First-principles data

DFT (PBEsol) gives Rh3Cu3Al2 in R-3m a mean density of states in a window of roughly ±0.2 eV centred on E_F of 0.728 states/eV per atom.
DFT (PBE) gives CaZrNi6Si4 in P6/mmm a cell volume per atom of 14 A^3/atom.